Calculated properties

Formula & System & Method & Remark & Result \\
\hline
α-cristobalite SiO$_{2}$(101) slab bearing 4.9 single silanols (≡Si-OH) per square nanometer of surface & band of the O-H stretch of OH bonded to Ru and Si (one mode per cell) at the reacting site before the step O-Ru(EtCp)* + N2H4 → O-Ru(NHNH2)* + EtCpH (earlier: Ru(EtCp)(dmpd) binds at O-H and loses dmpd as Hdmpd; dmpd = 2,4-dimethylpentadienyl), cell area 1.6 nm² & r²SCAN+rVV10 & not checked against measurements & infrared intensity I$_{⊥}$ (per cell, field perpendicular to the surface plane) 7.6 km/mol \\
β-Si$_{3}$N$_{4}$(10-10) surface terminated with 4.5 NH$_{2}$ and 4.5 NH per nm² & band of the symmetric N-H stretch of hydrogen-bonded NH2 bonded to Si (6 modes per cell) at the reacting site before the step N-H* + HfCl4 → N-HfCl3* + HCl, cell area 1.3 nm² & rev-vdW-DF2 & not checked against measurements & infrared intensity I$_{⊥}$ (per cell, field perpendicular to the surface plane) 13 km/mol \\
Ir(111), with a quarter layer of O in fcc hollows (2×2) & band of the antisymmetric deformation of CH3 bonded to Pt (6 modes per cell) at the reacting site after the step Pt(MeCp)Me3 → C9H15Pt* + H* (Pt(MeCp)Me3 dissociates at a C-H bond of the ring's methyl), 1.0 nm² cell & r²SCAN+rVV10 & not checked against measurements; the product may have lower forms & infrared intensity I$_{⊥}$ (per cell, field perpendicular to the surface plane) 8.0 km/mol \\
hydrogen-terminated silicon (100)-(2×1) with one hydrogen atom at each end of every dimer & band of the antisymmetric deformation of CH3 bonded to C (12 modes per cell) at the reacting site after the step Si-H* + Mo(NtBu)2(NMe2)2 → Si-Mo(NtBu)2(NMe2)* + HNMe2, cell area 1.2 nm² & r²SCAN+rVV10 & not checked against measurements; the product may have lower forms & infrared intensity I$_{⊥}$ (per cell, field perpendicular to the surface plane) 12 km/mol \\
amorphous Al$_{2}$O$_{3}$ with 7.2 OH/nm² & band of the bend of OH bonded to Al (mixed with the Al-O stretch of OH bonded to Al; motion of the slab's own bonds; the higher in wavenumber of 2 such; one mode per cell) at the reacting site before the step O-H* + HfCl4 → O-HfCl3* + HCl, cell area 1.1 nm² & DFT-PBEsol & not checked against measurements; one small patch, and a learned potential made the glass; other bonds also changed, which the equation doesn't show & infrared intensity I$_{⊥}$ (per cell, field perpendicular to the surface plane) 3.9 km/mol \\
bare Ru(0001) & band of the antisymmetric C-H stretch of CH3 bonded to N (10 modes per cell) at the reacting site after the step Ti(NMe2)4 → Ti(NMe2)3* + NMe2*, 1.0 nm² cell & r²SCAN+rVV10 & not checked against measurements; the product may have lower forms & infrared intensity I$_{⊥}$ (per cell, field perpendicular to the surface plane) 94 km/mol \\
amorphous InGaZnO$_{4}$ with 6.9 OH/nm² & band of the scissor of CH2 bonded to C and N (mixed with the antisymmetric deformation of CH3 bonded to C; 2 modes per cell) at the reacting site before the step O-SiH2(NEt2)* + H2O → O-SiH2(OH)* + HNEt2 (earlier: SiH2(NEt2)2 binds at O-H and loses NEt2 as HNEt2), cell area 1.2 nm² & DFT-PBEsol & not checked against measurements; one small patch, and a learned potential made the glass; rough, from few k-points & total in-plane IR intensity per cell (both components added) 20 km/mol \\